Simulation summary

| Compound | Space group | Theory | Result |
|---|---|---|---|
| NaSr₃TaO₆ (sodium strontium tantalum oxide) | R3̄c, no. 167 | DFT-r2SCAN | E(VB) − E(VB−1) 0.00 eV |
| intermetallic NbV₂Ga₄ | I4/mmm, no. 139 | DFT-r2SCAN | stiffness matrix element C11 265 GPa; stiffness matrix element C12 120 GPa; stiffness matrix element C13 61.2 GPa; stiffness matrix element C33 240 GPa; stiffness matrix element C44 86.2 GPa; stiffness matrix element C66 143 GPa |
| RbNaNbCl₆ (rubidium sodium niobium chloride) | P3̄1c, no. 163 | r2SCAN+rVV10 | Bader partial charge averaged over Rb sites 0.89 e; Bader partial charge averaged over Na sites 0.88 e; Bader partial charge averaged over Nb sites 2.22 e; Bader partial charge averaged over Cl sites -0.67 e |
| intermetallic V₃WMo₄ | P4/mmm, no. 123 | DFT-r2SCAN | formation enthalpy -0.12 eV/atom |